First-principles data

Compound; Symmetry; Method; Result
Lu2HfSe4S; C2/m; r2SCAN+rVV10; "density 7.08 g/cm³; energy above competing phases 44 meV/atom; cohesive energy 5.61 eV/atom"
Mg3Ni4Al8; Fm-3m; PBEsol; "density 4.03 g/cm³; states at Fermi level 0.29 per eV per atom"